WC run on TlAgMnSnBr6 (R3, rhombohedral) finished: magnetization M = 0.50 μ_B/atom
DFT (PBEsol) run on CoAgNi6 (P2/m, monoclinic) finished: magnetization M = 0.66 μ_B/atom
r²SCAN-L run on ScTiMn2 (P4/mmm, tetragonal) (remark: doubtful) finished: magnetization M = 0.66 μ_B/atom
r2SCAN meta-GGA run on GdGa2 (P6/mmm, hexagonal), +2% uniaxial strain along [1-100] finished: magnetization M = 2.43 μ_B/atom
DFT-LDA run on Cs2NaTiCl6 (Fm-3m) finished: magnetization M = 0.10 μ_B/atom
r2SCAN meta-GGA run on Fe2Mn (C2/m, monoclinic) finished: magnetization M = 0.00 μ_B/atom
MS-B86bl run on Co2PdNi6 (C2/m, monoclinic) finished: magnetization M = 0.91 μ_B/atom
HISS run on Ti4CrN4 (I4/m, tetragonal), +1.2% biaxial strain in the (001) plane finished: magnetization M = 0.28 μ_B/atom